Computed values

Q: What does LAK on r²SCAN geometries give for an O atom (bonded to 1 In and 2 Ga; 2.45 Å from the defect) at an O vacancy (charge +2; the missing O was bonded to 2 In and 1 Ga; nearest metals In at 2.3 Å, Ga at 2.7 Å, In at 2.8 Å, Ga at 3.1 Å and Ga at 3.3 Å) in non-crystalline In–Ga–Zn oxide with [In]:[Ga]:[Zn] = 1:4:1 (remark: such values missed their lab check; a learned potential made the glass)?
A: The ¹⁷O quadrupole coupling constant (C_Q) is 5.71 MHz.

Task: estimate the PBE0-D3(BJ)/SMD//B3LYP-D4 with no outer waters result for the aqueous conversion of [Sn(C3H2O4)2(H2O)2] (octahedral, singlet, ligand bound by 4 carboxyl O) to [Sn(C3H2O4)(C3H3O4)(OH)(H2O)2] (octahedral, singlet, ligand bound by 3 carboxyl O, protonated at carboxyl O) (balanced by liquid water; ligand, in any protonation state: malonate) (remark: not checked against measurements).
Answer: standard ΔG at 25 °C 12.6 kJ/mol

Task: estimate the r²SCAN result for an Pd atom inserted into amorphous InGaZnO4 (charge +2, mean over cells' lowest sites) (remark: this method missed its lab check; a learned potential made the glass).
Answer: distance from Pd to its nearest neighbor 2.00 Å

Task: estimate the r²SCAN+rVV10 on rescaled rev-vdW-DF2 geometries result for Sc in place of one Al atom 2.3 Å below the Al-terminated θ-CuAl2(001) surface (remark: the same calculation in rev-vdW-DF2 missed its lab check on pure metals).
Answer: substitution energy of Sc for Al relative to bulk Sc and bulk Al -0.59 eV and seg. energy (ref. like site at depth 4.7 Å, negative favors this site) 0.23 eV